DFT results

(-111)-oriented monoclinic ZrO2 after surface hydroxylation (4.5 × 10¹⁴ OH/cm² in bridging sites), surface Zr atom (bonded to 8 O; 1.9 Å below the adsorbate-free surface's top heavy atom) beside reacted B2H6 (rearranged), surface coverage 0.75 nm⁻² by PBEsol ΔSCF on r2SCAN+rVV10 geometries (remark: its lab check passed, but had no case like this; its calibration, in a metal, may not carry over; other products may be lower; less sure for a transition metal in a compound) -> core-level Zr 3d5/2 binding energy (from the vacuum level of the adsorbate-free surface, calibrated to one measured line) 186.00 eV